Computed values

Task: estimate the HSE06 result for AlTaO4 (Pbcn).
Answer: calculated band gap Eg 5.02 eV

Task: estimate the r2SCAN result for CsBa7Ir12O38 (R3).
Answer: shear modulus of elasticity 49 GPa and Young's modulus E 130 GPa

Task: estimate the r2SCAN+rVV10 result for Zn₄Se₃Br₂ (I4̄m2, no. 119).
Answer: calculated band gap Eg 2.32 eV

Q: What does r2SCAN give for ReCaO₄(110) (Cmcm, no. 63)?
A: The WF is 4.34 eV.

Q: What does r2SCAN+rVV10 give for Bi₁₅NaO₈F₃₂(11̄1) (P1, no. 1)?
A: The surface energy σ is 0.47 J/m2.

Q: What does r2SCAN+rVV10 give for Cs2Hf6P3Te6 (P-31m)?
A: The V/N is 28.3 Å3/atom.

Task: estimate the PBEsol, at the ground state's structure result for La₂B₄O₉ (P1̄, no. 2).
Answer: predicted Ce³⁺ 5d level position below the host CBM 0.84 eV

Q: What does the study of doping limits (r2SCAN, against HSE06's band edges) give for CuTbBaSeS₂ (Pnma, no. 62)?
A: The lowest Fermi level attainable by p-type doping, referenced to the VBM is -0.24 eV and the EC − EF at the n-type doping limit is 0.34 eV.

Task: estimate the derived from HSE06, and from the study of a defect (r2SCAN+rVV10, against HSE06's band edges) result for Cl_S in SnTi₅Ag₁₂S₁₈ (P3, no. 143).
Answer: E_f(ionized donor, EF = E_CBM) 0.93 eV

Q: What does r2SCAN give for Ni₄H₃(112) (I4/mmm, no. 139)?
A: The r2SCAN-calculated energy of nondissociative adsorption of CO₂ is -0.17 eV.

Q: What does r2SCAN give for Sn₃As₂O (Cm, no. 8)?
A: The magnetization M is 0.00 μ_B/atom.

Q: What does r2SCAN+rVV10 give for Sr2RuSi (R3m)?
A: The average energy of a set of vacancies is 1.55 eV.

Task: estimate the r2SCAN result for Cd14O(BO3)8 (P1).
Answer: formation energy from the elements -1.81 eV atom⁻¹

Task: estimate the r2SCAN result for ordered CaHf₀.₇₅Ti₀.₂₅O₃ (R3̄, no. 148).
Answer: shear modulus of elasticity 65 GPa and Young's modulus E 170 GPa

Q: What does r2SCAN give for Pr3Sm2Ge3 (P4/m)?
A: The shear modulus of elasticity is 15 GPa and the Young's modulus E is 41 GPa.

Q: What does G0W0 with spin-orbit coupling give for ordered ZnIn₀.₇₅Ga₀.₂₅AsTe (P1, no. 1)?
A: The calculated band gap Eg is 1.25 eV.